Simulation summary

[WC] monoclinic ordered Hf0.5Ti0.5O2 in No. 14, +2.25% shear strain between [001] and [010]: theoretical band gap = 2.1 eV; vs measured: Hf0.5Ti0.5O2 (orthorhombic, Pbcn): optical gap = 3.42 eV (film, as deposited, indirect allowed transition, XPS Hf:Ti 0.48:0.52, optical absorption)
[HSE] cubic molybdenum(IV) oxide in No. 227, on the lattice of MnO2: theoretical band gap = 0.0 eV
[GGA-PBE] monoclinic ordered Hf0.5Zr0.5S2 in No. 10, +2% biaxial strain in the (100) plane, other dimensions held: hole mass (harmonic mean over directions) = 0.713 m_e
[SevenNet-0 (machine-learned potential)] orthorhombic RuRhAl in No. 47 (remark: without LO-TO splitting): top optical phonon = 401 cm-1
[Stillinger-Weber (force field)] trigonal ordered Cd0.5Hg0.5Se in No. 156, +2.4% uniaxial strain along [1-100]: lowest optical phonon at the zone centre (negative if imaginary) = 58.12 cm⁻¹
[rVV10] GeSb2Se2Te2, two-dimensional structure (remark: doubtful): electron affinity = 5.6 eV
[PET-OMat-S (machine-learned potential)] orthorhombic MnRuPtNi5 in No. 71: bulk modulus = 185 GPa
[GGA-PBE] monoclinic MnCoTe2S2 in No. 6, +1.2% biaxial strain in the (001) plane (remark: doubtful): theoretical band gap = 0.0 eV
[PET-OMat-S (machine-learned potential)] tetragonal WRuO4 in No. 113: lowest optical phonon at the zone centre (negative if imaginary) = 162.2 cm⁻¹
[MACE-MPA-0 (machine-learned potential)] PdCuIn in P3m1: volume = 16 Å³/atom
[PBE+D3(BJ)] monoclinic Cu2ZnCl6 in No. 12: density of states within about 0.2 eV of the Fermi level = 0.558 states/eV per atom, spin polarisation near the Fermi level = -96.59 %, largest spin moment on one atom = 0.513 μB
[GGA-PBE] vanadium(IV) sulfide, two-dimensional structure, on the lattice of TaS2 (remark: without LO-TO splitting): top optical phonon = 382 cm-1